[r²SCAN-D4//ωB97X-D3(BJ)] gas-phase RuHCl fragmenting into RuH and atomic chlorine (remark: not checked against measurements; a ground state's spin is unsure): 0 K bond dissociation energy = 3.63 eV
[B2GP-PLYP-D3(BJ)//ωB97X-D3(BJ)] gas-phase dissociation SiBr(NMe2)2 → SiBr(NMe2) + NMe2 (remark: not checked against measurements): 0 K bond dissociation energy = 1.99 eV
[r²SCAN-D4//ωB97X-D3(BJ)] gas-phase SiOClBr fragmenting into SiClBr and atomic oxygen (remark: not checked against measurements): 0 K bond dissociation energy = 5.61 eV
[ωB97M-V//ωB97X-D3(BJ)] the gas-phase dissociation Ru(acac)2(CO) → Ru(acac)(CO) + acac, acac: acetylacetonato (remark: not checked against measurements): 0 K bond dissociation energy = 3.71 eV
[CCSD(T)//ωB97X-D3(BJ)] the gas-phase dissociation BH3(PH3) → BH3 + PH3 (remark: not checked against measurements): 0 K bond dissociation energy = 0.90 eV
[ωB97M-V//ωB97X-D3(BJ)] gas-phase dissociation MoCp2Me → MoCpMe + Cp (remark: not checked against measurements): 0 K bond dissociation energy = 4.20 eV
[B2GP-PLYP-D3(BJ)//ωB97X-D3(BJ)] gas-phase IrCl(CO)2 fragmenting into Ir(CO)2 and atomic chlorine (remark: not checked against measurements; includes a large, rough spin-orbit shift): 0 K bond dissociation energy = 3.98 eV
[CCSD(T)//ωB97X-D3(BJ)] the gas-phase dissociation HOCO → CO2 + H, parent molecule: hydroxyformyl radical (remark: not checked against measurements): 0 K bond dissociation energy = -0.05 eV
[B2GP-PLYP-D3(BJ)//ωB97X-D3(BJ)] the gas-phase dissociation CFClBr → CFBr + Cl (remark: not checked against measurements): 0 K bond dissociation energy = 2.61 eV
[ωB97M-V//ωB97X-D3(BJ)] gas-phase dissociation MeNHNH2 → CH3NNH2 + H, parent molecule: methylhydrazine (remark: not checked against measurements): 0 K bond dissociation energy = 3.29 eV
[B2GP-PLYP-D3(BJ)//ωB97X-D3(BJ)] the gas-phase dissociation CF3OCH3 → CF3O + CH3, parent molecule: methyl trifluoromethyl ether (remark: not checked against measurements): 0 K bond dissociation energy = 4.05 eV
[ωB97M-V//ωB97X-D3(BJ)] gas-phase dissociation Mo(CO)3(CNMe) → Mo(CO)3 + CNMe, CNMe: methyl isocyanide (remark: not checked against measurements): 0 K bond dissociation energy = 1.66 eV
[r²SCAN-D4//ωB97X-D3(BJ)] the gas-phase dissociation SnH2(NH2)2 → SnH2(NH2) + NH2 (remark: not checked against measurements): 0 K bond dissociation energy = 2.86 eV
[ωB97M-V//ωB97X-D3(BJ)] the gas-phase dissociation Zn(dmae)2 → Zn(dmae) + dmae, dmae: 2-dimethylaminoethoxo (remark: not checked against measurements): 0 K bond dissociation energy = 4.26 eV
[ωB97M-V//ωB97X-D3(BJ)] the gas-phase dissociation MoO2ClBr → MoO2Br + Cl (remark: not checked against measurements): 0 K bond dissociation energy = 4.10 eV
[ωB97M-V//ωB97X-D3(BJ)] gas-phase dissociation GeMe(vinyl) → Ge(vinyl) + CH3 (remark: not checked against measurements): 0 K bond dissociation energy = 2.78 eV
[CCSD(T)//ωB97X-D3(BJ)] the gas-phase dissociation ReO2F → ReO2 + F (remark: not checked against measurements; some of this molecule's thresholds have a large triples correction): 0 K bond dissociation energy = 6.04 eV
[B2GP-PLYP-D3(BJ)//ωB97X-D3(BJ)] gas-phase dissociation Al(nPr)Cl2 → AlCl2 + nPr (remark: not checked against measurements): 0 K bond dissociation energy = 3.31 eV
[B2GP-PLYP-D3(BJ)//ωB97X-D3(BJ)] the gas-phase dissociation La(SiH3)Cl2 → La(SiH3)Cl + Cl (remark: not checked against measurements): 0 K bond dissociation energy = 5.22 eV
[r²SCAN-D4//ωB97X-D3(BJ)] gas-phase ZnFCl fragmenting into ZnF and atomic chlorine (remark: not checked against measurements): 0 K bond dissociation energy = 4.35 eV
[ωB97M-V//ωB97X-D3(BJ)] gas-phase dissociation SiMe(OMe)2 → SiMe(OMe) + OCH3 (remark: not checked against measurements): 0 K bond dissociation energy = 3.13 eV
[CCSD(T)//ωB97X-D3(BJ)] gas-phase dissociation ZnMeBr → ZnBr + CH3 (remark: not checked against measurements): 0 K bond dissociation energy = 3.24 eV
[PBE0-D3(BJ)//ωB97X-D3(BJ)] gas-phase dissociation SeCl(SMe) → SeCl + SMe (remark: not checked against measurements): 0 K bond dissociation energy = 2.47 eV
[ωB97M-V//ωB97X-D3(BJ)] the gas-phase dissociation RuS2 → RuS + S (remark: not checked against measurements; unsure, as CCSD(T) disagrees; a ground state's spin is unsure): 0 K bond dissociation energy = 3.40 eV
[ωB97M-V//ωB97X-D3(BJ)] gas-phase dissociation GaHMeCl → GaMeCl + H (remark: not checked against measurements): 0 K bond dissociation energy = 3.31 eV
[PBE0-D3(BJ)//ωB97X-D3(BJ)] the gas-phase dissociation GeCp(OH) → GeCp + OH (remark: not checked against measurements): 0 K bond dissociation energy = 4.20 eV
[ωB97M-V//ωB97X-D3(BJ)] dissociation of gaseous InH(NH2)2 into InH(NH2) and NH2 (remark: not checked against measurements): 0 K bond dissociation energy = 3.20 eV
[ωB97M-V//ωB97X-D3(BJ)] gas-phase dissociation Ti(tBu)Cl3 → TiCl3 + tBu (remark: not checked against measurements): 0 K bond dissociation energy = 1.84 eV
[r²SCAN-D4//ωB97X-D3(BJ)] gas-phase dissociation TiCl(NMe2) → Ti(NMe2) + Cl (remark: not checked against measurements; a ground state's spin is unsure): 0 K bond dissociation energy = 5.18 eV
[B2GP-PLYP-D3(BJ)//ωB97X-D3(BJ)] gas-phase dissociation [AlMe2(OiPr)]2 → AlMe2(OiPr) + AlMe2(OiPr) (remark: not checked against measurements): 0 K bond dissociation energy = 2.64 eV
[ωB97M-V//ωB97X-D3(BJ)] bond scission in a free Ag(NH3) molecule yielding Ag and NH3 (remark: not checked against measurements): 0 K bond dissociation energy = 0.24 eV
[CCSD(T)//ωB97X-D3(BJ)] gas-phase dissociation Ti(OtBu) → Ti + OtBu (remark: not checked against measurements; a ground state's spin is unsure; spin-contaminated): 0 K bond dissociation energy = 4.23 eV